Formula & Case & Theory & Remark & Result \\
\hline
gas-phase reaction RuHI2 → RuI + HI & - & PBE0-D3(BJ) & not checked against measurements; the saddle lies below the separated products & one-step enthalpic barrier at 298 K 136.2 kJ/mol; Δ‡S (one step, 298 K, 1 bar) 10 J/(mol K) \\
oxygen vacancy (V_O) in low-density amorphous InGaZnO$_{4}$ (ρ = 4.75 g/cm³) & structure 8, 168 atoms per cell & HSE06 (relaxed in HSE06) + transition-state theory with r2SCAN prefactors & a learned potential made the glass; not checked against measurements; corrected for the glass's own relaxation; a lower path may be missing & activation energy E$_{a}$ for diffusion of the defect with charge +2 between 100 and 400 °C 1.57 eV; log10 D$_{0}$ (cm²/s), q = +2, 100–400 °C -1.9 \\